PBE0 run on CuSiPS (space group R3m) finished: calculated band gap = 1.7 eV
HSE06 run on La-Ir-Pd compound LaIrPd (space group Imma), +1.5% biaxial strain in the (001) plane finished: calculated band gap = 0.0 eV
HSE06 run on calcium gallium sulfide CaGa2S4 (space group I4/m) finished: calculated band gap = 4.1 eV [experiment: CaGa2S4 (orthorhombic, Fddd): band gap 4.2 eV]
DD-r2SCANH run on NbSeSH (space group R3m), -1.5% uniaxial strain along [11-20] finished: calculated band gap = 2.2 eV
B1WC run on SnGe4Si7 (space group P3m1), +3% biaxial strain in the (0001) plane finished: calculated band gap = 0.6 eV
PBEsol+SOC run on Pu-Pb compound PuPb (space group Cmmm) finished: calculated band gap = 0.0 eV
HSEsol+SOC run on Mg-Zr-Ir-Rh compound MgZrIrRh (space group P-42m) finished: calculated band gap = 0.0 eV
GW (G₀W₀@r2SCAN) run on strontium lanthanum tin oxide SrLa2SnO6 (space group R3), +1% biaxial strain in the (0001) plane finished: calculated band gap = 5.3 eV
Hartree-Fock run on copper bismuth aluminum selenide Cu2BiAlSe4 (space group I-42m) finished: calculated band gap = 5.6 eV
HSE06 run on Sr2PbB3P3O15 (space group C2), +3% uniaxial strain along [100], other dimensions held finished: calculated band gap = 6.5 eV
HSE03 run on Au-Cu compound Au5Cu3 (space group I4mm), at 8 GPa finished: calculated band gap = 0.0 eV
LDA run on magnesium molybdenum nitride MgMoN2 (space group P63/mmc), -0.5% uniaxial strain along [11-20] finished: calculated band gap = 0.8 eV
PBEsol run on Mg-Zr-Pt compound Mg2Zr2Pt3 (space group R-3m) finished: calculated band gap = 0.0 eV
HSE12s run on Ti3Si2O (space group C2/m) finished: calculated band gap = 0.0 eV
HSE06 run on LaAu4In2 (space group I4/mmm) finished: calculated band gap = 0.0 eV
r2SCAN run on CdSnAsSb (space group Cc), +1% uniaxial strain along [001] finished: calculated band gap = 0.0 eV
evGW@r2SCAN run on W3S2Se2Te2 (space group P3m1), at 1 GPa finished: calculated band gap = 1.0 eV
revTPSS run on K2GeI6 (space group I4/m) finished: calculated band gap = 0.5 eV
OFR2 run on HgZn4S3Se2 (space group Imm2), +2.4% biaxial strain in the (100) plane, other dimensions held finished: calculated band gap = 0.8 eV
r2SCAN run on NiWO4 (space group P2/c), +2% biaxial strain in the (010) plane, other dimensions held finished: calculated band gap = 1.7 eV [experiment: unstrained NiWO4 (wolframite, P2/c): band gap 2.97 eV]
OFR2 run on L12 PuPd3 (space group Pm-3m) (remark: not the ground state; doubtful: the cell isn't fully relaxed) finished: calculated band gap = 0.0 eV [experiment: band gap 0 eV (AuCu3 type, a metal, no gap)]
PBEsol run on RuAl2Mo2C5 (space group R3m) finished: calculated band gap = 0.0 eV
PBEsol run on V-Mn-Co compound V6MnCo (space group Cmmm), +1.5% biaxial strain in the (010) plane finished: calculated band gap = 0.0 eV
r2SCAN+D3(BJ) run on SnH3BCl5NSi (space group P21/m) finished: calculated band gap = 5.4 eV